DFT results

At the rev-vdW-DF2 level, subsurface interstitial C under the Si-terminated CoSi2(111) surface (2.0 C atoms/nm², most stable site up to 2.58 Å deep) shows a height h of C above the top atoms of the bare surface of -0.27 Å, a closest carbon–cobalt contact distance of 1.82 Å, a closest carbon–silicon contact distance of 1.83 Å and a Bader charge on C of -1.54 e.
At the rev-vdW-DF2 level, the C_Al defect 4.3 Å beneath the Al/Rh-terminated (110) surface of RhAl (C relaxes off the site) shows a height h of C above the top atoms of the bare surface of -3.49 Å, an off-center displacement of C of 1.19 Å, a closest carbon–rhodium contact distance of 1.98 Å, a closest carbon–aluminum contact distance of 2.11 Å, a Bader charge on C of -0.73 e and a maximal displacement magnitude among host atoms of 0.30 Å.
According to rev-vdW-DF2, C_Co in CoAl(110) (Al/Co-terminated, site depth 4.1 Å) (C relaxes off the site) has a height h of C above the top atoms of the bare surface of -3.43 Å, an off-center displacement of C of 0.97 Å, a closest carbon–cobalt contact distance of 1.89 Å, a closest carbon–aluminum contact distance of 2.08 Å, a Bader charge on C of -1.92 e and a maximal displacement magnitude among host atoms of 0.09 Å.
According to rev-vdW-DF2, the C_Co defect 0.1 Å beneath the Co/Si-terminated (100) surface of CoSi (C relaxes off the site) has a height h of C above the top atoms of the bare surface of -0.07 Å, an off-center displacement of C of 2.03 Å, a closest carbon–silicon contact distance of 1.77 Å, a closest carbon–cobalt contact distance of 1.94 Å, a Bader charge on C of -1.83 e and a maximal displacement magnitude among host atoms of 0.67 Å.
At the rev-vdW-DF2 level, the TS geometry for migration of atomic carbon into the NiSi(111) surface terminated by both Ni and Si (axes b < a < c, 1.3 C atoms/nm², between its most stable site up to 2.15 Å deep and that 2.15 to 4.3 Å deep) shows a height h of C above the top atoms of the bare surface of -2.45 Å, a closest carbon–silicon contact distance of 1.85 Å, a closest carbon–nickel contact distance of 1.90 Å and a Bader charge on C of -1.67 e.
According to rev-vdW-DF2, C_Si in CsCl-type RuSi(110) (Ru/Si termination, site depth 4.2 Å) (C relaxes off the site) has a height h of C above the top atoms of the bare surface of -3.21 Å, an off-center displacement of C of 1.47 Å, a closest carbon–silicon contact distance of 1.86 Å, a closest carbon–ruthenium contact distance of 2.07 Å, a Bader charge on C of -1.19 e and a maximal displacement magnitude among host atoms of 0.38 Å.
According to rev-vdW-DF2, subsurface interstitial C under the Si-terminated IrSi(011) surface (axes b < a < c, 1.3 C atoms/nm², most stable site up to 2.15 Å deep) (remark: a whole plane shifted sideways, so it may depend on the slab's size) has a height h of C above the top atoms of the bare surface of -2.39 Å, a closest carbon–iridium contact distance of 1.93 Å, a closest carbon–silicon contact distance of 1.95 Å and a Bader charge on C of -0.96 e.
According to rev-vdW-DF2, the TS for inward diffusion of C at Si-terminated NiSi2(111) (2.0 C atoms/nm², between its most stable site on the surface and that up to 2.58 Å deep) has a height h of C above the top atoms of the bare surface of 0.02 Å, a closest carbon–silicon contact distance of 1.82 Å, a closest carbon–nickel contact distance of 1.98 Å and a Bader charge on C of -1.76 e.
At the rev-vdW-DF2 level, C-doped Mo(100) (one substitutional dopant, site 1.4 Å below the surface) (C relaxes off the site) (remark: metastable, as a structure with a displaced host atom lies lower) shows a height h of C above the top atoms of the bare surface of 0.30 Å, an off-center displacement of C of 1.74 Å, a closest carbon–molybdenum contact distance of 2.06 Å, a Bader charge on C of -1.21 e and a maximal displacement magnitude among host atoms of 0.44 Å.
According to rev-vdW-DF2, one carbon atom incorporated on the silicon sublattice in the outermost plane of the silicon-terminated (110) face of Mo3Si has a height h of C above the top atoms of the bare surface of -0.51 Å, an off-center displacement of C of 0.53 Å, a closest carbon–molybdenum contact distance of 2.07 Å, a Bader charge on C of -1.21 e and a maximal displacement magnitude among host atoms of 0.16 Å.
According to rev-vdW-DF2, C-doped Rh(111) (one substitutional dopant, site 2.2 Å below the surface) (C relaxes off the site) has a height h of C above the top atoms of the bare surface of -0.99 Å, an off-center displacement of C of 1.93 Å, a closest carbon–rhodium contact distance of 1.95 Å, a Bader charge on C of -0.41 e and a maximal displacement magnitude among host atoms of 0.14 Å.
According to rev-vdW-DF2, the transition state for diffusion of C into the Si-terminated C54-TiSi2(111) surface (axes a < b < c, 1.5 C atoms/nm², between its most stable site on the surface and that up to 2.15 Å deep) (remark: the clean surface is partly reconstructed) has a height h of C above the top atoms of the bare surface of -0.54 Å, a closest carbon–silicon contact distance of 1.81 Å, a closest carbon–titanium contact distance of 1.99 Å and a Bader charge on C of -1.72 e.
According to rev-vdW-DF2, the carbon atom adsorbed on the Al/Sc termination of Al3Sc(111) (1.1 C atoms/nm², most stable site) has a height h of C above the top atoms of the bare surface of 0.02 Å, a closest carbon–aluminum contact distance of 1.97 Å and a Bader charge on C of -2.44 e.
At the rev-vdW-DF2 level, C_Ru in RuAl(110) (Al/Ru-terminated, site depth 4.2 Å) (C relaxes off the site) shows a height h of C above the top atoms of the bare surface of -3.08 Å, an off-center displacement of C of 2.19 Å, a closest carbon–ruthenium contact distance of 1.94 Å, a closest carbon–aluminum contact distance of 1.94 Å, a Bader charge on C of -1.39 e and a maximal displacement magnitude among host atoms of 0.55 Å.
According to rev-vdW-DF2, the transition state for diffusion of C into the stepped Ir(211) surface (1.4 C atoms/nm², between its most stable site up to 2.15 Å deep and that 2.15 to 4.3 Å deep) has a height h of C above the top atoms of the bare surface of -3.02 Å, a closest carbon–iridium contact distance of 1.86 Å and a Bader charge on C of -0.44 e.
At the rev-vdW-DF2 level, interstitial C in the subsurface of Si-terminated tetragonal WSi2(112) (1.2 C atoms/nm², most stable site 2.15 to 4.3 Å deep) (remark: a host atom moved far off its site) shows a height h of C above the top atoms of the bare surface of -2.92 Å, a closest carbon–silicon contact distance of 1.84 Å, a closest carbon–tungsten contact distance of 2.20 Å and a Bader charge on C of -1.93 e.
At the rev-vdW-DF2 level, C in place of one Co atom 4.0 Å below the ferromagnetic Co(0001) surface (C relaxes off the site) shows a height h of C above the top atoms of the bare surface of -4.79 Å, an off-center displacement of C of 1.48 Å, a closest carbon–cobalt contact distance of 1.82 Å, a Bader charge on C of -0.70 e, a change in the slab's magnetic moment of -3.6 μB and a maximal displacement magnitude among host atoms of 0.10 Å.